Calculated properties

Ge2H6 adsorbed on dehydrated amorphous SiO2 with 1.4 free OH groups per nm² and strained, exposed Si atoms (in-plane cell area 1.45 nm²) was studied in HSE06-D3(BJ)//r²SCAN+rVV10 (remark: not checked against measurements; one patch of a glass that a learned potential made; the slab has a lower form), where its molecular adsorption energy (negative if bound) equals -0.69 eV.